ωB97M-V with measured sublimation enthalpies run on reaction MoO2F2(g) + 3/2 Si2H6(g) → Mo(s) + SiF2(g) + 2 SiO(g) + 9/2 H2(g) (remark: this method missed its lab check) finished: ΔH(298 K) of reaction = -0.11 eV
transition-state theory on HSE06-D3(BJ)//r2SCAN+rVV10 run on amorphous HfO2 surface with an OH density of 6.7 nm⁻², H2O adsorbed on a full inhibitor layer of (dimethylamino)trimethylsilane (bound by SiMe3(NMe2) + H* → SiC3H9* + C2H7N; 2.5 per nm²), slab cell with a surface area of 1.19 nm² (remark: r2SCAN+rVV10 missed its lab check on layers' densities and losses; one patch of a glass that a learned potential made) finished: Arrhenius activation energy of molecular desorption at 250 °C = 0.77 eV, log10 of the rate coefficient for molecular desorption in s⁻¹ at 150 °C = 7.3, log10 of the rate coefficient for molecular desorption in s⁻¹ at 250 °C = 9.1, log10 of the rate coefficient for molecular desorption in s⁻¹ at 350 °C = 10.3, log10 of the rate coefficient for molecular desorption in s⁻¹ at 450 °C = 11.1
DFT-PBEsol run on moly disilicide, surface step with line direction [001] on the (110) plane, C11b structure, unreconstructed, one layer high, from the vicinal (320) surface with terraces 11.3 Å wide, mean over the Si atoms with 6 neighbours within 3.13 Å finished: displacement Δz from the ideal bulk site along the outward normal of the vicinal surface = 0.00 Å, average bond length change relative to bulk = -0.4 %
HSE06-D3(BJ)//r2SCAN+rVV10 run on InF3(01-12), reaction In(acac)2* + F* → In vacancy + InF(acac)2(g) at a top In atom (originally bonded to 6 F), 1.17 nm² cell (remark: not checked against measurements; a state may be metastable; crowded by its periodic images) finished: desorption energy (E_des) of the etch product = 3.91 eV
CCSD(T)//ωB97X-D3(BJ) run on the gas-phase dissociative ionization e⁻ + In(OH)3 → In(OH)2⁺ + OH + 2 e⁻ (remark: not checked against measurements) finished: thermochemical onset at 0 K = 11.32 eV
r2SCAN on r2SCAN+rVV10 geometries run on Zr2Al2O7 in the amorphous state, reaction Al-O + NH3 → Al-NH2 + H-O of one molecule with one Al-O bond, at one 1.83 Å bond between the attacked Al (bonded to 5 O) and the leaving O (bonded to 2 Al and 1 Zr, at 111° and 127° to the bond), selected for its low transition state (remark: not checked against measurements; a learned potential made the glass; the search is unsure in glasses with a metal) finished: energy of the molecular precursor state relative to the gas-phase molecule plus the empty glass = 0.01 eV
r2SCAN on r2SCAN+rVV10 geometries run on low-cristobalite SiO2 (101) facet terminated by single silanols at 4.9/nm², N atom (in C3H10HfNO2; bonded to 2 C and Hf) of the adsorbed product of the step O-Hf(NEtMe)2(OH)* + H2O → O-Hf(NEtMe)(OH)2* + HNEtMe (earlier: Hf(NEtMe)4 binds at O-H and loses NEtMe as HNEtMe, then H2O replaces the grafted group's NEtMe with OH, releasing HNEtMe), adsorption density 0.61 nm⁻² (remark: the product may have lower forms) finished: Bader effective charge of nitrogen in the ground state = -1.30 e, final-state Bader charge of N, including the core-hole charge = -1.19 e, number of electrons gained by the adsorbate on core-hole formation from Bader analysis, which overestimates the charge transfer = 0.14
r2SCAN+rVV10 run on clean Ir(111), reaction Cl* + AlMe2* → AlMe2Cl (ligand's removal by a reducing agent's fragment; following AlMe2Cl → AlMe2* + Cl*; the grafted Al is bonded to three Ir of the surface), lateral cell area of 1.02 nm² finished: q_Bader of the reacting Al atom at the TS = 2.27 e, q_Bader of the reacting C atom at the TS = -0.39 e, q_Bader of the reacting Cl atom at the TS = -0.51 e
DFT-PBEsol run on (2×1) Si(001) with H termination everywhere else, band of the Ge-B stretch of BH2 bonded to Ge and Si (mixed with the bend of SiH bonded to B and two Si; one mode per cell) at the reacting site after the step BH3(g) → BH2* + H* (at the two atoms of one dimer (bare Si and bare Ge)), A_cell = 2.4 nm² (remark: not checked against measurements; the product may have lower forms; rough, from few k-points) finished: IR intensity per cell summed over both in-plane directions = 71 km/mol
RPBE//r2SCAN+rVV10 run on initially unpassivated copper (111) surface with bromine adsorbed to an areal density of 9.1 atoms/nm², reaction 1/2 Br2(g) → Br(surface), A = 0.66 nm² per surface cell (remark: r2SCAN+rVV10 missed its lab check; a rebuilt layer, which a real surface needn't reach) finished: mean ΔE_rxn from zero up to this coverage = -0.80 eV, ΔEr averaged over the coverage interval starting at 6.1 nm⁻² and ending at this coverage = 0.30 eV
r2SCAN+rVV10 run on wurtzite AlN with Ca on 16.7% of the cation sites and Zr on 16.7% of the cation sites, stress-free, one quasi-random Al32Ca8Zr8N48 cell finished: average Bader charge of Al = 2.48 e, average Bader charge of Ca = 1.43 e, average Bader charge of Zr = 2.27 e, average Bader charge of N = -2.27 e
B2GP-PLYP-D3(BJ)//ωB97X-D3(BJ) run on the gas-phase dissociative ionization e⁻ + PtMe2(cod) → PtMe2 + cod⁺ + 2 e⁻, cod: 1,5-cyclooctadiene (remark: not checked against measurements) finished: thermochemical onset at 0 K = 11.21 eV
RPBE//rev-vdW-DF2 run on CH adsorbed on Ru(0001) precovered with 3.9 N per nm², 1.02 nm² cell (remark: the same calculation in rev-vdW-DF2 missed its lab check on clean surfaces; the search may have missed a lower arrangement of the layer) finished: formation energy (reference species: CH4(g), H2(g)) = 1.37 eV, weakening of adsorption relative to the clean surface (positive if weaker) = 0.50 eV
r2SCAN+rVV10 run on silicon-rich amorphous SiN:H containing 13 at.% hydrogen (modeled as Si52N56H16), one H2O molecule, at one cell's bottleneck, in a ring of 8 Si and 6 N atoms, centred 1.73 Å from the nearest atom of the undisturbed glass, closest contact H to H 1.19 Å, at the transition state (remark: the glass is a bond-switching model; for the intact gas, which may also react with the glass) finished: guest harm. vib. freq. (highest, glass fixed) = 2710 cm-1, 2nd highest harmonic frequency of the guest (host atoms fixed) = 2430 cm-1, 3rd highest harmonic eigenfrequency of the guest with the glass immobilised = 1500 cm-1, harmonic vibrational frequency of the guest's 4th highest mode with the glass atoms frozen = 1260 cm-1, harmonic vibrational frequency of the guest's 5th highest mode with the glass atoms frozen = 1140 cm-1, harmonic vibrational frequency of the guest's 6th highest mode with the glass atoms frozen = 620 cm-1
r2SCAN + T-matrix and Boltzmann transport run on wurtzite aluminium nitride (P63mc), B interstitial defect, defects of charge +3 at 1×10²⁰ cm⁻³, no scattering by free electrons or holes, mean over crystal directions (remark: this method missed its lab check on dopants that give free carriers; the defect's scattering is probably a little low) finished: kL (T = 300 K, boundary scattering length 20 nm) = 23.8 W/(m K), kL (T = 300 K, boundary scattering length 100 nm) = 43.9 W/(m K), kL (T = 300 K, boundary scattering length 1000 nm) = 75.5 W/(m K)
DFT (r2SCAN) run on baddeleyite (zirconium(IV) oxide), substitutional As on the O site, charge state +1, at the O site coordinated by 3 Zr at 2.05–2.16 Å (remark: such values missed their lab check) finished: O 1s BE shift vs. defect-free bulk in the initial-state approximation (single atom 2.9 Å from the defect centre, higher-valued of 2 environments at this distance) = 0.16 eV, initial-state O 1s BE shift vs. pristine bulk (one atom, 3.3 Å from defect center) = 0.28 eV, initial-state O 1s BE shift vs. pristine bulk (one atom, 3.4 Å from defect center) = 0.23 eV, initial-state O 1s ΔBE referenced to the defect-free host (1 atom, distance to defect center 3.5 Å, algebraic minimum over 2 nonequivalent sites at that distance) = 0.01 eV, O 1s BE shift vs. defect-free bulk in the initial-state approximation (single atom 3.5 Å from the defect centre, higher-valued of 2 environments at this distance) = 0.41 eV, initial-state O 1s BE shift vs. pristine bulk (one atom, 4.4 Å from defect center) = 0.41 eV
HSE06 on r2SCAN geometries run on a-InGaZnO4 at a low density of 5.53 g/cm³, In atom (bonded to 5 O; to 6 O without the defect; 2.23 Å from the defect) at an O vacancy (charge +2; the missing O was bonded to 3 In and 1 Zn; nearest metals In at 2.2 Å, In at 2.4 Å, In at 2.8 Å, In at 3.3 Å and Zn at 3.5 Å) (remark: such values missed their lab check, which had only other elements; a learned potential made the glass; includes a lasting rearrangement of the glass) finished: ¹¹⁵In quadrupolar coupling constant C_Q = 399 MHz
transition-state theory on optB88-vdW//r2SCAN+rVV10 (no better than guessing on published processes) run on bare Cu(111) versus methylated amorphous SiO2 (a model of SiOCH), with 2.8 Si-CH3 and 1.4 OH per nm², initial uptake of trihydrido(trimethylamine)aluminium with no inhibitor, at 10 Pa precursor (remark: r2SCAN+rVV10 missed its lab check on sticking probabilities; first steps on ideal surfaces, not a film's selectivity; one patch of a glass that a learned potential made; the slab may have a lower form; this approach missed its lab check on selectivity; uptake on Cu(111) may be too high) finished: log10 of the uptake rate ratio of Cu(111) to SiOCH at 150 °C = 0.5, log10 of the uptake rate ratio of Cu(111) to SiOCH at 250 °C = 1.2, log10 of the uptake rate ratio of Cu(111) to SiOCH at 350 °C = 1.8
ωB97X-D3(BJ) run on gaseous CF3OCF3⁻, doublet, in loosely held pieces, anion of: bis(trifluoromethyl) ether finished: zero-point vibrational energy = 0.768 eV
r2SCAN+rVV10 on rescaled rev-vdW-DF2 geometries run on adatom of fluorine on the (111)-oriented aluminum surface, F at 2.0 at./nm², strongest binding site (remark: the same calculation in rev-vdW-DF2 missed its lab check on pure metals; has an imaginary mode, so a lower structure may lie near) finished: adsorption energy (F taken from gaseous HF minus ½ H2, negative if exothermic) = -1.44 eV
hybrid DFT (HSE06) run on Si vacancy near the interface of SiO2 on 4H-SiC(11-20), on the 4H-SiC side, 2.2 Å from interface 2, site with 4 C nearest neighbors (remark: one site in one model; the defect moves or rebonds away from this site; includes a wider rearrangement of the stack; this method missed its lab check) finished: ε_vert(+2 → +1) − E_VBM of 4H-SiC = 1.63 eV, Franck-Condon shift in the final state of the +2 → +1 charge transition = 0.43 eV, ε_vert(+1 → +2) − E_VBM of 4H-SiC = 0.75 eV, Franck-Condon shift in the final state of the +1 → +2 charge transition = 0.45 eV, mass-weighted displacement ΔQ between charge states +2 and +1 = 0.8 amu^½ Å
LAK on r2SCAN geometries run on non-crystalline In–Ga–Zn oxide with [In]:[Ga]:[Zn] = 2:1:2, O atom (bonded to 2 In, 1 Ga and 1 Zn; 2.90 Å from the defect) (the lower in coupling of 2 such) at an O vacancy holding one H (charge +1; as H on metal; the missing O was bonded to 2 In and 2 Zn; nearest metals Zn at 1.8 Å, Zn at 1.9 Å, In at 2.2 Å, In at 2.6 Å and Ga at 3.4 Å) (remark: such values missed their lab check; a learned potential made the glass; the sign means little, as η is near 1) finished: NQCC C_Q for ¹⁷O = -2.94 MHz
LC-ωPBE-D3(BJ)/SMD//B3LYP-D4 with no outer waters run on aqueous conversion of [Co(C3H3O4)(H2O)5]⁺ (octahedral, quartet, ligand bound by 1 carboxyl O, protonated at carboxyl O) to [Co(C3H3O4)(H2O)4]⁺ (octahedral, quartet, ligand bound by 2 carboxyl O, protonated at carboxyl O), balanced by liquid water; ligand, in any protonation state: malonate (remark: not checked against measurements) finished: ΔG° at 25 °C = 3.6 kJ mol⁻¹
transition-state theory on optB88-vdW//r2SCAN+rVV10 run on Cu2O(100) model of the Cu native oxide, with 5.6 bridging OH sites per nm², reaction O-H* + Hf(NMe2)4 → O-Hf(NMe2)3* + HNMe2 (Hf(NMe2)4 = tetrakis(dimethylamido)hafnium) at a full inhibitor layer of bis(dimethylamino)dimethylsilane (bound by SiMe2(NMe2)2 + H* → SiC4H12N* + C2H7N; 1.4 per nm²), 1.43 nm² supercell, gas pressure 10 Pa (remark: not checked against measurements; with estimated vibrations) finished: Arrhenius activation energy for desorption of the gaseous product at 250 °C = 0.44 eV, decadic logarithm of the rate constant for release of the gaseous product from the surface in s⁻¹ at 250 °C = 12.6